Calculated properties

DFT (r2SCAN) predicts that AlAsGa2Sb2(11-20) surface (P3m1) (4.2 Å film) has a surface formation energy of 0.47 J/m^2.